Calculated properties

compound  symmetry  case  functional  substitution energy [eV]
Mg₂Ni₃As  R-3m  Cu-on-Ni substitution, on 1 of 12 sublattice sites  PBEsol  0.5
MgTa₂O₆  P4₂/mnm  Ru-on-Ta substitution, on 1 of 8 sublattice sites  r2SCAN  7.6
Ca₅GaGe₂  I4/mcm  Sb-on-Ge substitution, on 1 of 8 sublattice sites  MACE-MPA-0 (machine-learned potential)  -0.5
YSc₄Hf  Amm2  Ta-on-Y substitution, on 1 of 6 sublattice sites  PBEsol  0.6